Simulation summary

tetragonal Cs₂PdAuBr₆ (cesium palladium gold bromide) in I4/mmm
functional: r2SCAN+rVV10
remark: with most of the surface rearranged
A({001})/A_total from the Wulff construction: 5.2 %

tetragonal In₂BiSb (indium bismuth antimonide) in I4̄2d
functional: r2SCAN+rVV10
A({001})/A_total from the Wulff construction: 1 %

tetragonal Hf₂Zr₈NiSb₅ (hafnium zirconium nickel antimonide) in I422
functional: r²SCAN
A({001})/A_total from the Wulff construction: 0.7 %

tetragonal In₂SbAs in I4̄2d
functional: r2SCAN+rVV10
A({001})/A_total from the Wulff construction: 1.4 %

BaCd3Ga in I4mm
functional: r2SCAN+rVV10
A({001})/A_total from the Wulff construction: 2.4 %

tetragonal Ga₄AsSe₃ in I4/mmm
functional: r2SCAN+rVV10
remark: with most of the surface rearranged
A({001})/A_total from the Wulff construction: 15 %

Na4USe5 in I4/m
functional: r²SCAN
A({001})/A_total from the Wulff construction: 29 %

tetragonal CeRuPN in P4/nmm
functional: r²SCAN
A({001})/A_total from the Wulff construction: 13 %